r2SCAN meta-GGA predicts that Sr2CaGa2P4 [P1] (+1% uniaxial strain along [100]) has a longest distance from Ga to its first shell of neighbours of 2.455 Å.
r2SCAN meta-GGA gives orthorhombic AlGaSb5Tl3 [#44] (+1.6% biaxial strain in the (010) plane) a longest distance from Ga to its first shell of neighbours of 2.737 Å and a strain normal to the (010) plane of -1.102 %.
r2SCAN meta-GGA gives orthorhombic AgCu2GaS4 [#31] (-2% uniaxial strain along [001]) a longest distance from Ga to its first shell of neighbours of 2.299 Å and a mean transverse strain of 0.713 %.
r2SCAN meta-GGA predicts that Sc6AlGaO2 [Fmmm] (-1% uniaxial strain along [010]) has a longest distance from Ga to its first shell of neighbours of 3.293 Å and a mean transverse strain of 0.274 %.
HSE06 hybrid DFT predicts that orthorhombic ordered GaP0.25As0.25Sb0.5 [#38] has a longest distance from Ga to its first shell of neighbours of 2.624 Å.
HSE06 hybrid DFT predicts that orthorhombic ordered K2LiAl0.5Ga0.5P2 [#23] (-0.75% biaxial strain in the (001) plane) has a longest distance from Ga to its first shell of neighbours of 2.435 Å and a strain normal to the (001) plane of 0.632 %.
HSE06+D3 gives orthorhombic AlGaS2Se [#36] (-0.8% biaxial strain in the (010) plane) a longest distance from Ga to its first shell of neighbours of 2.361 Å and a strain normal to the (010) plane of 0.586 %.
r2SCAN meta-GGA gives monoclinic ordered In0.5Ga0.5BAs2 [#8] (at 2.5 GPa) a longest distance from Ga to its first shell of neighbours of 2.491 Å and a change in volume of -2.589 %.